* orthorhombic Sr4N2Se (Cmcm): r²SCAN C11 108 GPa, C12 25.8 GPa, C13 29.7 GPa, C22 90.4 GPa, C23 42.7 GPa, C33 88.0 GPa
* rhombohedral In8GaSn6 (R-3): r²SCAN In 5s partial density of states at the Fermi level per eV per In atom 0.14, In 5p partial density of states at the Fermi level per eV per In atom 0.25, Ga 4s partial density of states at the Fermi level per eV per Ga atom 0.15, Ga 4p partial density of states at the Fermi level per eV per Ga atom 0.18, Sn 5s partial density of states at the Fermi level per eV per Sn atom 0.066, Sn 5p partial density of states at the Fermi level per eV per Sn atom 0.33
* monoclinic BaSnNb2O8 (C2/m): r²SCAN Ba 5p orbital occupancy per atom 5.9, Ba 5p-band center vs. VBM (occupied states) -10.05 eV, Sn 5s orbital occupancy per atom 0.6, Sn 5s-band center vs. VBM (occupied states) -6.12 eV, Sn 5p orbital occupancy per atom 0.8, Sn 5p-band center vs. VBM (occupied states) -3.83 eV
* tetragonal Y2Ni3P4 (P-4m2): r²SCAN Y 4d orbital occupancy per atom 2.3, Ni 3d orbital occupancy per atom 8.9, centroid of the occupied Ni 3d PDOS (E_F = 0) -2.55 eV, P 3p orbital occupancy per atom 3.7, centroid of the occupied P 3p PDOS (E_F = 0) -4.74 eV